TiFeCo2 (space group Fm-3m) by r2SCAN meta-GGA -> mean atomic volume 12.3 Å3/atom
Al2Mg2Te2S3 (space group No. 164), Li incorporated on the Mg sublattice (LiMg) by the study of a defect (r²SCAN+rVV10, along one configuration coordinate) -> width of the acceptor-related luminescence band at room temperature 0.46 eV, defect electron-phonon coupling strength (Huang-Rhys S) 19.8